crystal & system & functional & remark & XPS chemical shift ΔE$_b$ of the Zn 2p level relative to its mean in the defect-free film [eV] \\
\hline
In-Zn-O in the amorphous phase (In:Zn at. ratio 1:3) & Zn atom (neighbours O at 1.94, 2.02 and 2.06 Å; H at 1.74 Å; nearest metal Zn at 2.75 Å; 1.74 Å from the defect) at an O vacancy holding one H (charge -1; as H on metal; the missing O was bonded to 1 In and 3 Zn; nearest metals Zn at 1.9 Å, Zn at 2.1 Å, Zn at 2.1 Å, In at 2.2 Å and Zn at 3.1 Å) & r²SCAN ΔSCF & not checked against measurements; a learned potential made the glass; it may ionize in a larger cell; metals trap two of the electrons, and in HSE06 such forms are almost never as stable as charge +1; without the cell's charged background, about 0.2 eV higher per unit of positive charge & 0.10 \\